{"compound": "a-GaZnO (Ga:Zn = 1:5)", "system": "O atom (bonded to 1 Ga and 2 Zn; 3.25 Å from the defect) at an O vacancy holding one H (charge -1; as H on metal; the missing O was bonded to 2 Ga and 1 Zn; nearest metals Ga at 1.7 Å, Zn at 1.8 Å, Ga at 2.5 Å, Zn at 3.1 Å and Zn at 3.3 Å)", "method": "HSE06 on r2SCAN geometries", "remark": "such values missed their lab check; a learned potential made the glass; metals trap two of the electrons, and in HSE06 such forms are almost never as stable as charge +1", "C_Q(¹⁷O) [MHz]": 3.96}
{"compound": "Ru (0001), bare", "system": "reaction [C4H11O3P]* + Ru(PhEt)(Et-chd) → [C4H11O3P]Ru(PhEt)* + Et-chd (Ru(PhEt)(Et-chd) = (1-ethyl-1,4-cyclohexadiene)(ethylbenzene)ruthenium) at a full inhibitor layer of butylphosphonic acid (bound by BuPO3H2 → PC4H10O3* + ½ H2; 5.7 per nm²), 1.57 nm² cell", "method": "r2SCAN+rVV10", "remark": "not checked against measurements; crowded by its periodic images; from a constrained structure, not a true saddle; its electronic state is in doubt; the reference layer relaxed to a lower form", "transition-state energy relative to the adsorbed state [eV]": 6.99}
{"compound": "monoclinic Hf₀.₅Zr₀.₅O₂, space group P21/c, with Sn substituted on 6.25% of the cation sublattice", "system": "clamped to the polar phase's (001) plane at 0% biaxial strain, in its own lowest orientation, one quasi-random Hf15Zr15Sn2O64 cell", "method": "r2SCAN+rVV10", "remark": "not checked against measurements", "shortest pseudocubic lattice parameter [Å]": 5.036, "pseudocubic lattice parameter bpc, with apc ≤ bpc ≤ cpc [Å]": 5.255, "length of the longest pseudocubic cell edge [Å]": 5.257}
{"compound": "pseudomorphic Cu/Pd(111)", "method": "RPBE", "remark": "the same calculation in r2SCAN+rVV10 missed its lab check on wetting; the program warned about an electronic state; the slab's magnetism may be an artefact", "layer 1 addition energy per atom, relative to the equilibrium bulk metal (negative: wets) [eV]": -0.02, "ΔE per atom for adding monolayer 2 from unstrained bulk metal [eV]": 0.03, "ΔE per atom for adding monolayer 3 from unstrained bulk metal [eV]": 0.10, "difference in surface energy between the 1 ML-covered and clean substrate, film atoms referenced to the bulk metal [J m-2]": -0.04, "binding energy per atom of the first monolayer relative to free atoms (positive = bound) [eV]": 3.05, "ΔE_bury per atom (first ML beneath one substrate layer) [eV]": -0.23}
{"compound": "a shorted capacitor of tetragonal (P4mm) PbTiO3 (001) between Rh-ended RhAl(001) electrodes", "system": "16 cation planes thick, ending in TiO2 below and PbO above, CsCl-type RhAl strained to fit the film, abrupt single-domain model, polarized toward the top interface", "method": "TASK on r2SCAN+rVV10 geometries", "remark": "not checked against measurements; the electrode is strained by up to 7.8%", "electric field in the film perpendicular to the interfaces (positive in the polarisation direction) [MV/cm]": -1.3}
{"compound": "Si₄O₅N₂ on a Si(001) substrate", "system": "Si dangling bond (backed by three Si, a centre of the Pb family) near the interface, 0.9 Å into the Si from interface 1, total charge 0, reaction: Si-H + H′2 → Si-H′ + HH′", "method": "HSE06", "remark": "one path at one site in one model; this method missed its lab check", "barrier for the forward reaction [eV]": 2.02, "activation energy of the reverse reaction [eV]": 1.93, "ΔE = E_final − E_initial [eV]": 0.09}
{"compound": "InP", "space_group": "No. 216", "system": "perfect screw dislocation, Burgers vector 1/2⟨110⟩, line along ⟨110⟩, core structure: glide set, reconstructed with a double period, dipole array with cores 20 Å apart", "method": "dielectric-dependent r2SCAN hybrid on r2SCAN geometries", "remark": "the same calculation in HSE06 missed its lab check", "highest occupied level relative to the bulk VBM (bulk band gap 1.5 eV) [eV]": 0.14, "lowest unoccupied level relative to the bulk VBM (bulk band gap 1.5 eV) [eV]": 1.39}
{"compound": "a 2-atom Rh cluster on bare Ge(100), with buckled dimers (p(2×2))", "system": "lowest form found, including any reaction with the surface", "method": "PBEsol", "remark": "the same calculation in r2SCAN+rVV10 missed its lab check; an atom lies within the surface; may include a change of the surface itself; it reacts with the surface, and a lower structure may well be missing", "per-atom dissociation energy of the supported cluster into isolated adatoms [eV]": 0.68}